Computed values

r2SCAN+rVV10 gives Ca/Hf co-substituted wurtzite GaN with cation-site fractions of 16.7% Ca and 16.7% Hf (film orientation (0001), 0% biaxial strain, Ga32Ca8Hf8N48 simulation cell, one quasi-random structure) a (Z*11 + Z*22)/2 of N, mean, with axis 3 along c of -2.76 e and a mean Z*zz of N (z ∥ c) of -2.89 e.

r2SCAN+rVV10 gives Lu-doped wurtzite Ga0.75Sc0.25N with Lu on 8.33% of cation sites (zero stress, one Ga32Sc12Lu4N48 special quasirandom structure (SQS)) a (Z*11 + Z*22)/2 of N, mean, with axis 3 along c of -2.81 e and a mean Z*zz of N (z ∥ c) of -2.97 e.

r2SCAN+rVV10 predicts that In-doped wurtzite Al0.83Sc0.17N with In on 4.17% of cation sites (zero stress, one Al38Sc8In2N48 special quasirandom structure (SQS)) has a (Z*11 + Z*22)/2 of N, mean, with axis 3 along c of -2.65 e and a mean Z*zz of N (z ∥ c) of -2.80 e.

r2SCAN+rVV10 predicts that wurtzite AlN with Zn on 12.5% of the cation sites and W on 4.17% of the cation sites (stress-free, one quasi-random Al40Zn6W2N48 cell) has a (Z*11 + Z*22)/2 of N, mean, with axis 3 along c of -2.54 e and a mean Z*zz of N (z ∥ c) of -2.73 e.